compound; space group; system; theory; remark; spectral width of the emission at T = 0 K (h⁺ capture, initial q = -4) [eV]
monoclinic HfO2; P21/c; Pd on Hf's site, net spin 1 μB at charge -3 and 0 μB at charge -4; HISS; "it has rearranged away from the named sites; a lower electronic state was found; one vibration describes it poorly; the host also self-traps holes; such values missed their lab check"; 0.41